CuScSe2 (Pnma, no. 62)
functional: PET-OMat-S (machine-learned potential)
formation energy per atom: -1.10 eV/atom

GaRh2Mn (Fm-3m, no. 225), +1.5% [001] uniaxial strain
functional: r²SCAN
calculated density: 10.01 g/cm3
mean nearest-neighbor separation: 2.611 Å
shortest bond length from Mn to its first coordination sphere: 2.611 Å
longest Mn–neighbour distance in the first coordination sphere: 2.611 Å
average transverse strain: -0.508 %

double perovskite TaInBa2O6
functional: PBEsol
total (electronic + ionic) dielectric constant: 31.2
lab value: static permittivity = 37.2 (ceramic, microwave frequency)

W5Ta (P-3m1, no. 164)
functional: HSE06
calculated energy gap: 0.00 eV

Al2NbNi (P4/mmm, no. 123)
functional: r²SCAN
room-temperature resistivity: 15.8 μΩ-cm

Zr3S3SeTe2 (Cm, no. 8), ε_biax = -1.5% in the (001) plane
functional: optPBE-vdW
E_strain: 5.243 meV atom⁻¹
mean in-plane stress σ∥ (positive = tensile): -2.009 GPa

LiPt2Ru (P4/mmm, no. 123)
functional: HSE06
calculated energy gap: 0.00 eV

InGa3Al2Sb6 (P3m1)
functional: M05-2X
calculated energy gap: 2.93 eV